Cu4Pd5Cr [P4/mmm] by r2SCAN => 3d-projected electron count per Cr site in the occupied bands 4.8, occupied Cr 3d band center relative to the Fermi level -1.75 eV, 4d-projected electron count per Pd site in the occupied bands 9.5, occupied Pd 4d band center relative to the Fermi level -2.70 eV, 3d-projected electron count per Cu site in the occupied bands 9.8, occupied Cu 3d band center relative to the Fermi level -2.04 eV
BiZn2O6P [Pnma] by r2SCAN => energy offset between the first and second valence bands 0.00 eV
Zn2FeMn [I4/mmm] by r2SCAN (remark: metallic, and in good metals electrons carry most of the heat) => bulk-to-shear modulus ratio 1.85, longitudinal sound velocity vL 5.10 km s⁻¹, S-wave velocity VS 2.86 km s⁻¹, average sound velocity 3.18 km s⁻¹, characteristic Debye temperature Θ 402 K, minimum lattice thermal conductivity κ_min 1.1 W/(m·K)
ordered Ba0.5Ca2.5Mg2 [P4/mmm] by r2SCAN => elastic modulus c11 30.4 GPa, elastic modulus c12 16.0 GPa, elastic modulus c13 15.5 GPa, elastic modulus c33 35.2 GPa, elastic modulus c44 17.9 GPa, elastic modulus c66 20.7 GPa
Sn2NiTe2F2 [P-4m2] by r2SCAN => ⟨q_Bader⟩(Ni) 0.09 e, ⟨q_Bader⟩(Sn) 1.25 e, ⟨q_Bader⟩(Te) -0.46 e, ⟨q_Bader⟩(F) -0.83 e
WIr2 [Cmcm] by r2SCAN => spectral reflectance R(λ) at 450 nm 62 %, spectral reflectance R(λ) at 550 nm 60 %, spectral reflectance R(λ) at 633 nm 61 %, spectral reflectance R(λ) at 650 nm 62 %
La6SbAs5 [C2/m] by r2SCAN+rVV10 => solar absorptance at zero transmittance 64 %, visible light transmittance of a 10 nm film 46 %, width of the hyperbolic region 0.00 eV, average interband contribution to Im(ε) in the 800–2500 nm range 9.7
VZn3 [P4/mmm] by r2SCAN => average interband contribution to Im(ε) in the 800–2500 nm range 28
Ba2Te3 [P-1] by r2SCAN+rVV10 => elastic modulus c24 9.5 GPa, elastic modulus c25 -1.4 GPa, elastic modulus c26 -1.9 GPa, elastic modulus c34 2.0 GPa, elastic modulus c35 6.1 GPa, elastic modulus c36 8.0 GPa
EuSeO3Cl [Pnma] by r2SCAN => hole effective mass along a 4.7 m₀, hole effective mass along [001] 20 m₀, hole effective mass along the b axis 26 m₀
Pt2Ca8Si [Cm] by r2SCAN => ⟨q_Bader⟩(Ca) 1.18 e, ⟨q_Bader⟩(Pt) -3.38 e, ⟨q_Bader⟩(Si) -2.70 e
Co9ErSi2 [I41/amd] by r2SCAN => resistivity–mean free path product along the worst axis 21.5 ×10⁻¹⁶ Ω m², spin polarisation of the current 57 %